Simulation summary

crystal & symmetry & system & functional & remark & result \\
\hline
Sr6TiO8 (strontium titanium oxide) & No. 225 & strontium-site potassium (K_Sr), 1/12 substitution & r2SCAN meta-GGA & - & energy of substitution 4.51 eV \\
Sn2BiTaO6 (tin bismuth tantalum oxide) & No. 146 & tin-site gallium (Ga_Sn) (site 2 of 2), 1/8 substitution & r2SCAN meta-GGA & - & total spin magnetic moment of the cell 1 Bohr magnetons; largest atomic spin magnetic moment 0.159 Bohr magnetons \\
GaLaOSe2 & No. 29 & neutral vacant oxygen site (Va_O), cell size N_atoms = 40 & DD-RSH-CAM+SOC & - & calculated energy gap between occupied and unoccupied states 1.013 eV \\
ClF2GeK & No. 11 & - & DFT (PBEsol) & - & lowest optical-branch frequency at the BZ center (negative for an imaginary mode) 37.53 1/cm \\
MgY8S4 (magnesium yttrium sulfide) & No. 87 & (1 0 1)-oriented surface, 7.3 Å thick film & DFT (PBEsol) & - & mean nearest-neighbor separation 2.669 angstrom; z_max − z_min of the slab's atomic positions 6.326 angstrom; shortest interatomic distance 2.593 angstrom \\
Co-Ga compound Co7Ga & No. 225 & gallium-site silicon (Si_Ga), 1/4 substitution & DFT (PBEsol) & doubtful & total spin magnetic moment of the cell 38.69 Bohr magnetons \\
rock-salt SbU & - & uranium-site hafnium (Hf_U), 1/16 substitution & DFT (PBEsol) & - & mean density of states in a window of roughly ±0.4 eV centred on EF 3.125 states/eV per atom; DOS spin polarization near EF 81.26 %; total spin magnetic moment of the cell 38.84 Bohr magnetons; largest atomic spin magnetic moment 2.257 Bohr magnetons \\
Mg-Pt-Ni compound MgPt2Ni & No. 139 & (1 0 0)-oriented surface, 7.8 Å thick film & r2SCAN+rVV10 & - & mean density of states in a window of roughly ±0.2 eV centred on EF 0.592 states/eV per atom; largest atomic spin magnetic moment 1.125 Bohr magnetons \\
Cd3PbSSe3 & No. 25 & neutral lead on the sulfur site (Pb_S), cell size N_atoms = 32 & HSE06 hybrid DFT & - & calculated maximum bandgap in the neighbourhood of the Fermi energy 1.220 eV; calculated energy gap between occupied and unoccupied states 1.220 eV \\
Ba3LaO4 (barium lanthanum oxide) & No. 12 & (0 1 0)-oriented surface, 3.8 Å thick film & r2SCAN+D3(BJ)-ATM & - & work function Φ 2.25 eV \\
BaSr2PbO5 (barium strontium lead oxide) & No. 111 & - & MACE-MPA-0 (machine-learned potential) & - & incompressibility 71 GPa \\
Ir3InB (iridium indium boride) & No. 221 & neutral vacant indium site (Va_In), pure-element reservoirs, 40-atom supercell & vdW-DF3-opt1 & doubtful: it includes the strain energy of another functional's geometry & defect formation enthalpy ΔHf 2.91 eV \\
LiLa2FeO6 (lithium lanthanum iron oxide) & No. 148 & lithium-site palladium (Pd_Li), 1/4 substitution & r2SCAN meta-GGA & not the ground state & total spin magnetic moment of the cell 15 Bohr magnetons; largest atomic spin magnetic moment 3.165 Bohr magnetons \\
Pd-Cu-Sn compound Pd2CuSn4 & No. 166 & (10-11)-oriented surface, 11.0 Å thick film & HSEsol & - & work function Φ 4.47 eV \\
Li2HgBr4 (lithium mercury bromide) & No. 111 & mercury-site indium (In_Hg), 1/4 substitution & HSE06 hybrid DFT & doubtful: it includes the strain energy of another functional's geometry & energy of substitution -0.12 eV \\
BaSe2Te & No. 99 & - & HSE06 hybrid DFT & doubtful: the k-mesh, or the interpolation on it, may be too coarse & mean density of states in a window of roughly ±0.4 eV centred on EF 0.053 states/eV per atom \\
InS3Si & - & two-dimensional structure & r2SCAN meta-GGA & - & electron affinity (EA) 4.24 eV \\
Pd-Bi compound Pd4Bi3 & No. 139 & - & MACE-MPA-0 (machine-learned potential) & - & enthalpy of formation -0.27 eV atom⁻¹ \\
Ca3Ga2O6 (calcium gallium oxide) & No. 139 & (1 0 1)-oriented surface, 11.1 Å thick film & r2SCAN+D3(BJ)-ATM & - & IP 5.40 eV \\
LiYCu2P2 (lithium yttrium copper phosphide) & - & (10-10) surface slab, approximately 14 Å thick & DFT (PBEsol) & - & mean density of states in a window of roughly ±0.2 eV centred on EF 0.127 states/eV per atom \\
La-Pt-Ni compound LaPt4Ni & No. 191 & - & r2SCAN meta-GGA & - & mean density of states in a window of roughly ±0.4 eV centred on EF 0.716 states/eV per atom; Voigt–Reuss–Hill shear modulus 76.90 GPa; isotropic Young's modulus in the Voigt–Reuss–Hill (VRH) scheme 203.2 GPa; c11 285.3 GPa; c12 142.8 GPa; c13 131.0 GPa \\
AgSScSe2Sr & No. 63 & (1 1 0)-oriented surface, 11.5 Å thick film & r2SCAN+D3(BJ)-ATM & - & surface energy γ 0.77 J/m² \\
NaZnAsO4 & I-4 & - & DFT (PBEsol) & without LO-TO splitting & ω_max(Γ) 807 1/cm \\
AlCaHSi & No. 156 & (11-20)-oriented surface, 4.1 Å thick film & r2SCAN+rVV10 & - & IP 4.06 eV \\